DFT results

formula; symmetry; functional; result; measured
HfNb2Si2C5; P3m1; r2SCAN; "density 6.149 g/cm³; mean distance to the nearest neighbour 1.977 Å; lattice constant a 3.295 Å; lattice constant c 13.80 Å; mean distance from the Hf site to its 4 nearest neighbours 2.111 Å"; -
hexagonal RuAl₅Cu₂; P6̄m2; PBEsol; "density 5.256 g/cm³; mean distance to the nearest neighbour 2.628 Å; lattice constant a 2.744 Å; lattice constant c 17.59 Å; mean distance from the Al site to its 12 nearest neighbours 2.764 Å"; -
monoclinic GeH₂I₂; C2/m; r²SCAN+rVV10; "density 3.920 g/cm³; mean distance to the nearest neighbour 2.097 Å; lattice constant a 7.319 Å; lattice constant b 4.225 Å; lattice constant c 9.317 Å; β of the conventional cell 105.0 °"; -
rhombohedral Sr₈InN₄; R3̄m; r2SCAN; "density 3.554 g/cm³; mean distance to the nearest neighbour 2.666 Å; lattice constant a 7.716 Å; lattice constant c 23.70 Å; mean distance from the In site to its 6 nearest neighbours 3.402 Å"; -
orthorhombic ZrCrAs; Pnma; r2SCAN; "density 7.169 g/cm³; mean distance to the nearest neighbour 2.613 Å; lattice constant a 6.624 Å; lattice constant b 3.862 Å; lattice constant c 7.901 Å; mean distance from the As site to its 9 nearest neighbours 2.692 Å"; -
tetragonal Ta₇CrAu₄; I4mm; r2SCAN; "density 16.97 g/cm³; mean distance to the nearest neighbour 2.790 Å; lattice constant a 4.681 Å; lattice constant c 18.81 Å; mean distance from the Cr site to its 14 nearest neighbours 2.990 Å"; -
tetragonal Sr₂Pt₃LiSb₄; P4̄m2; r2SCAN; "density 8.825 g/cm³; mean distance to the nearest neighbour 2.849 Å; lattice constant a 4.649 Å; lattice constant c 10.92 Å; mean distance from the Li site to its 4 nearest neighbours 2.740 Å"; -
orthorhombic SrNa₂SiTe₄; I222; r2SCAN; "density 4.093 g/cm³; mean distance to the nearest neighbour 2.765 Å; lattice constant a 8.134 Å; lattice constant b 8.137 Å; lattice constant c 8.240 Å; mean distance from the Na site to its 5 nearest neighbours 3.264 Å"; -
orthorhombic Y₂Cu₂Cd; Immm; PBEsol; "density 6.834 g/cm³; mean distance to the nearest neighbour 2.673 Å; lattice constant a 4.346 Å; lattice constant b 5.768 Å; lattice constant c 8.091 Å; mean distance from the Y site to its 15 nearest neighbours 3.264 Å"; -
rhombohedral Ca₄P₂ClI; R3̄m; HSE06; "density 2.867 g/cm³; mean distance to the nearest neighbour 2.941 Å; lattice constant a 4.253 Å; lattice constant c 42.66 Å; mean distance from the P site to its 6 nearest neighbours 2.836 Å"; -
triclinic C₁₆H₄₈Ge₄Al₂P₂; P1̄; HSE06+D3; "density 1.476 g/cm³; mean distance to the nearest neighbour 1.196 Å; lattice constant a 9.058 Å; lattice constant b 9.353 Å; lattice constant c 9.670 Å; mean distance from the Al site to its 2 nearest neighbours 1.971 Å"; -
tetragonal silicon carbide (SiC); P4̄m2; r2SCAN; "density 3.154 g/cm³; mean distance to the nearest neighbour 1.798 Å; lattice constant a 2.916 Å; lattice constant c 9.932 Å; mean distance from the C site to its 4 nearest neighbours 1.780 Å"; SiC (phase not stated): density = 3.21 g/cm³ (300 K)
CrTa4ZrB6; P2/m; r2SCAN; "density 10.84 g/cm³; mean distance to the nearest neighbour 2.249 Å; lattice constant a 5.570 Å; lattice constant b 3.236 Å; lattice constant c 7.924 Å; β of the conventional cell 90.16 °"; -
orthorhombic Li₂HgGeS₂Se₂; Fmm2; HSE06; "density 4.609 g/cm³; mean distance to the nearest neighbour 2.357 Å; lattice constant a 7.954 Å; lattice constant b 8.124 Å; lattice constant c 11.36 Å; mean distance from the Ge site to its 4 nearest neighbours 2.294 Å"; -
monoclinic Al₃Te₄; C2/m; r2SCAN; "density 5.263 g/cm³; mean distance to the nearest neighbour 2.783 Å; lattice constant a 14.70 Å; lattice constant b 4.008 Å; lattice constant c 6.989 Å; β of the conventional cell 115.0 °"; -
cubic PuNi₃; Pm3̄m; PBEsol; "density 12.93 g/cm³; mean distance to the nearest neighbour 2.672 Å; lattice constant a 3.779 Å; mean distance from the Ni site to its 12 nearest neighbours 2.672 Å"; PuNi3 (PuNi3 type, rhombohedral, R-3m): density = 11.8 g/cm³ (X-ray)